DFT results

Compound	Symmetry	Functional	Result
cubic La₂Rh₂O₇	Fd3̄m, No. 227	r²SCAN	interband part of Im ε(ω) at a photon energy of 3 eV 7.7; interband part of Im ε(ω) at a photon energy of 5 eV 6.0
monoclinic Y₆AuS₅	C2/m, No. 12	r²SCAN	interband part of Im ε(ω) at a photon energy of 0.5 eV 33; interband part of Im ε(ω) at a photon energy of 0.75 eV 34; interband part of Im ε(ω) at a photon energy of 1 eV 34; interband part of Im ε(ω) at a photon energy of 1.25 eV 30; interband part of Im ε(ω) at a photon energy of 1.5 eV 23; interband part of Im ε(ω) at a photon energy of 2 eV 11
rhombohedral Sc₄Zn₃Si	R3̄m, No. 166	r²SCAN	interband part of Im ε(ω) at a photon energy of 0.5 eV 19; interband part of Im ε(ω) at a photon energy of 0.75 eV 20; interband part of Im ε(ω) at a photon energy of 1 eV 16; interband part of Im ε(ω) at a photon energy of 1.25 eV 27; interband part of Im ε(ω) at a photon energy of 1.5 eV 26; interband part of Im ε(ω) at a photon energy of 2 eV 20
hexagonal Zr₆PtGe₂	P6̄2m, No. 189	r²SCAN	interband part of Im ε(ω) at a photon energy of 3 eV 13; interband part of Im ε(ω) at a photon energy of 5 eV 10
monoclinic Ti₂Au₆In	C2/m, No. 12	r²SCAN	interband part of Im ε(ω) at a photon energy of 0.5 eV 50; interband part of Im ε(ω) at a photon energy of 0.75 eV 39; interband part of Im ε(ω) at a photon energy of 1 eV 36; interband part of Im ε(ω) at a photon energy of 1.25 eV 30; interband part of Im ε(ω) at a photon energy of 1.5 eV 28; interband part of Im ε(ω) at a photon energy of 2 eV 24
Y5Pd4Si6	Immm	r²SCAN	interband part of Im ε(ω) at a photon energy of 3 eV 13; interband part of Im ε(ω) at a photon energy of 5 eV 8.9
BaPtAs2	Cm	r²SCAN+rVV10	interband part of Im ε(ω) at a photon energy of 0.5 eV 0.00; interband part of Im ε(ω) at a photon energy of 0.75 eV 0.05; interband part of Im ε(ω) at a photon energy of 1 eV 7.6; interband part of Im ε(ω) at a photon energy of 1.25 eV 13; interband part of Im ε(ω) at a photon energy of 1.5 eV 18; interband part of Im ε(ω) at a photon energy of 2 eV 16
tetragonal Sc₂ZrAl	I4̄m2, No. 119	r²SCAN	interband part of Im ε(ω) at a photon energy of 3 eV 12; interband part of Im ε(ω) at a photon energy of 5 eV 5.7
TaW4Mo	P21/m	r²SCAN	interband part of Im ε(ω) at a photon energy of 0.5 eV 43; interband part of Im ε(ω) at a photon energy of 0.75 eV 22; interband part of Im ε(ω) at a photon energy of 1 eV 33; interband part of Im ε(ω) at a photon energy of 1.25 eV 33; interband part of Im ε(ω) at a photon energy of 1.5 eV 31; interband part of Im ε(ω) at a photon energy of 2 eV 22
SrAuSn	P-6m2	r²SCAN	interband part of Im ε(ω) at a photon energy of 3 eV 7.0; interband part of Im ε(ω) at a photon energy of 5 eV 5.2
YAuIn3	I4mm	r²SCAN	interband part of Im ε(ω) at a photon energy of 0.5 eV 40; interband part of Im ε(ω) at a photon energy of 0.75 eV 51; interband part of Im ε(ω) at a photon energy of 1 eV 38; interband part of Im ε(ω) at a photon energy of 1.25 eV 30; interband part of Im ε(ω) at a photon energy of 1.5 eV 37; interband part of Im ε(ω) at a photon energy of 2 eV 28
Pt6Cu5Al	Cmmm	r²SCAN	interband part of Im ε(ω) at a photon energy of 3 eV 14; interband part of Im ε(ω) at a photon energy of 5 eV 5.4
monoclinic HfZrSi₂	P2₁/m, No. 11	r²SCAN	interband part of Im ε(ω) at a photon energy of 3 eV 15; interband part of Im ε(ω) at a photon energy of 5 eV 12
Sc6Pt5In	Cmmm	r²SCAN	interband part of Im ε(ω) at a photon energy of 0.5 eV 77; interband part of Im ε(ω) at a photon energy of 0.75 eV 42; interband part of Im ε(ω) at a photon energy of 1 eV 22; interband part of Im ε(ω) at a photon energy of 1.25 eV 14; interband part of Im ε(ω) at a photon energy of 1.5 eV 10; interband part of Im ε(ω) at a photon energy of 2 eV 7.2
rhombohedral Hf₄C₃N	R3̄m, No. 166	r²SCAN	interband part of Im ε(ω) at a photon energy of 3 eV 9.5; interband part of Im ε(ω) at a photon energy of 5 eV 8.2
monoclinic Ba₄Ag₅Au₂	P2/m, No. 10	r²SCAN	interband part of Im ε(ω) at a photon energy of 0.5 eV 64; interband part of Im ε(ω) at a photon energy of 0.75 eV 35; interband part of Im ε(ω) at a photon energy of 1 eV 21; interband part of Im ε(ω) at a photon energy of 1.25 eV 22; interband part of Im ε(ω) at a photon energy of 1.5 eV 19; interband part of Im ε(ω) at a photon energy of 2 eV 11